We ran r2SCAN+rVV10 on monoclinic InSe2 (C2/m) (remark: without LO-TO splitting) and found that its highest zone-center phonon frequency is 264 cm-1.
When orthorhombic CoCs2SiO4 (Cmc2_1) is calculated with r2SCAN+U (remark: without LO-TO splitting), the highest zone-center phonon frequency is 967 cm-1.
When monoclinic TaSrF7 (P2_1/m) is calculated with r2SCAN meta-GGA (remark: without LO-TO splitting), the highest zone-center phonon frequency is 661 cm-1.
We ran r2SCAN meta-GGA on Li2ZrWO6 (R3) (remark: without LO-TO splitting) and found that its highest zone-center phonon frequency is 895 cm-1.
When monoclinic ordered Ba0.2Sr0.8O (C2/m) is calculated with PBE0 (remark: without LO-TO splitting), the highest zone-center phonon frequency is 415 cm-1.
We ran HSE06 hybrid DFT on tetragonal KBrO4 (I4_1/a) (remark: without LO-TO splitting) and found that its highest zone-center phonon frequency is 937 cm-1.
When trigonal ZrLaSbO6 (P312) is calculated with r2SCANh (remark: without LO-TO splitting), the highest zone-center phonon frequency is 675 cm-1.
When Ba2SrTeO6 (R-3) is calculated with r2SCAN meta-GGA (remark: without LO-TO splitting), the highest zone-center phonon frequency is 727 cm-1.
When tetragonal Ba2OTe (P4/nmm) is calculated with HSEsol (remark: without LO-TO splitting), the highest zone-center phonon frequency is 388 cm-1.
When rhombohedral NiGeO3 (R-3) is calculated with r2SCAN meta-GGA (remark: without LO-TO splitting), the highest zone-center phonon frequency is 696 cm-1.
When tetragonal BiLaO2I2 (P4mm) is calculated with r2SCAN meta-GGA (remark: without LO-TO splitting), the highest zone-center phonon frequency is 456 cm-1.
We ran PBE0 on rhombohedral PbCs6F8 (R-3) (remark: without LO-TO splitting) and found that its highest zone-center phonon frequency is 301 cm-1.